Crystal & Symmetry & Case & Functional & Remark & Result \\
\hline
Zr3Ru4Ga & R-3m & neutral Ru-on-Zr antisite (8-fold site), 32-atom cell & DFT (PBEsol) & - & density of states within about 0.4 eV of the Fermi energy 0.499 states/eV per atom \\
ω-B2W & - & Y-on-W substitution (YW), 6.25% Y-doped & HISS & - & density of states within about 0.4 eV of the Fermi energy 0.204 states/eV per atom \\
Al3Cu2 & P-3m1 & - & DFT (PBEsol) & - & density of states within about 0.4 eV of the Fermi energy 0.266 states/eV per atom \\
Cu3NiPtSc3 & P-62c & - & DFT (r2SCAN) & - & density of states within about 0.4 eV of the Fermi energy 0.674 states/eV per atom; alloy formation enthalpy from the P-62m parent compounds Sc3Ni2Cu3 and Sc3Pt2Cu3 10.20 meV per atom \\
Rh4Sc4Y5 & I4/m & - & hybrid DFT (HSE06) & - & density of states within about 0.4 eV of the Fermi energy 0.711 states/eV per atom \\
HfIn6Ti5 & Immm & neutral vacancy on the In sublattice (VIn) (next to 1 Hf, 4 In and 7 Ti), supercell size: 36 atoms & hybrid DFT (HSE06) & - & density of states within about 0.4 eV of the Fermi energy 0.558 states/eV per atom \\
AgAu7In2Sn2 & C2/m & - & hybrid DFT (HSE06) & - & density of states within about 0.4 eV of the Fermi energy 0.298 states/eV per atom \\
AgAl4Cu & P3m1 & - & DFT (r2SCAN) & - & density of states within about 0.4 eV of the Fermi energy 0.301 states/eV per atom \\
Sc4Ru2GaSn & R-3m & Al substituting for Ga, 1 in 4 & DFT (r2SCAN) & - & density of states within about 0.4 eV of the Fermi energy 0.475 states/eV per atom \\
AgAuSn4 & C2/m & Ge-on-Sn substitution (GeSn), substituted fraction x = 1/16 & r2SCAN+rVV10 & - & density of states within about 0.4 eV of the Fermi energy 0.389 states/eV per atom \\
Fe4Mn3Ni4Pd3 & P4mm & Cu-on-Ni substitution (CuNi) (site 4 of 4), 12.5% Cu-doped & DFT (r2SCAN) & - & density of states within about 0.4 eV of the Fermi energy 0.676 states/eV per atom; degree of spin polarisation around EF -60.88 %; net spin magnetic moment per cell 55.88 Bohr magnetons; largest atomic spin magnetic moment 4.136 Bohr magnetons \\
Fe3Ga2Ge3Si & Cmcm & - & DFT (PBEsol) & - & density of states within about 0.4 eV of the Fermi energy 0.443 states/eV per atom; alloy formation enthalpy from the Cmcm parent compounds Fe3Ga2Si4 and Fe3Ga2Ge4 2.099 meV per atom \\
Ag3InZn3 & P63/m & neutral Zn antisite on the Ag site (ZnAg), supercell size: 28 atoms & DFT (r2SCAN) & doubtful & density of states within about 0.4 eV of the Fermi energy 0.225 states/eV per atom \\
GaZnZr4 & I422 & - & DFT (PBEsol) & - & density of states within about 0.4 eV of the Fermi energy 0.972 states/eV per atom \\
Pd12V & Im-3 & Pt-on-Pd substitution (Pt_{Pd}), 4.17% Pt-doped & hybrid DFT (HSE06) & - & density of states within about 0.4 eV of the Fermi energy 0.822 states/eV per atom \\
Nb2MoAl & Ama2 & - & DFT (PBEsol) & - & density of states within about 0.4 eV of the Fermi energy 1.087 states/eV per atom \\
Y3AlC3 & Pmma & O substituting for C (next to 1 Al), 1 in 12 & OFR2 & - & density of states within about 0.4 eV of the Fermi energy 0.315 states/eV per atom \\
FeS2Tl & C2/m & neutral vacancy on the S sublattice (VS) (site 1 of 2), supercell size: 32 atoms & DFT (r2SCAN) & doubtful: the cells may be in different spin or electronic states, so their differences needn't come from the stated change & density of states within about 0.4 eV of the Fermi energy 0.381 states/eV per atom \\
Ni2Zn3Zr & P6/mmm & neutral vacancy on the Zr sublattice (VZr), supercell size: 36 atoms & HSE03 & - & density of states within about 0.4 eV of the Fermi energy 0.505 states/eV per atom \\
AlAsIn2N2 & P3m1 & neutral vacancy on the N sublattice (VN) (next to 4 In), supercell size: 24 atoms & HISS & - & density of states within about 0.4 eV of the Fermi energy 0.121 states/eV per atom \\
TiAu4 & C2/m & Sn substituting for Au, 1 in 24 & hybrid DFT (HSE06) & - & density of states within about 0.4 eV of the Fermi energy 0.454 states/eV per atom \\
Co2Ti13 & P-1 & neutral Ti antisite on the Co site (TiCo), supercell size: 30 atoms & DFT (r2SCAN) & - & density of states within about 0.4 eV of the Fermi energy 1.131 states/eV per atom \\
L12 Ni3Ge & Pm-3m & - & DFT-LDA & doubtful: the average over energy may be far from the value at the Fermi level itself, and can even change the other way & density of states within about 0.4 eV of the Fermi energy 0.650 states/eV per atom \\
Al3CoNiRh & P4mm & Cu-on-Rh substitution (CuRh), substituted fraction x = 1/4 & DFT (r2SCAN) & - & density of states within about 0.4 eV of the Fermi energy 0.353 states/eV per atom; degree of spin polarisation around EF 3.18 %; largest atomic spin magnetic moment 0.851 Bohr magnetons \\